Calculated properties

DFT-PBEsol run on Ru4NiPdAl4 (Amm2) (remark: doubtful: the cell and its end members may not have kept one structure) finished: formation energy referenced to the I4mm phases of Ru2NiAl2 and Ru2PdAl2 = 18.54 meV atom⁻¹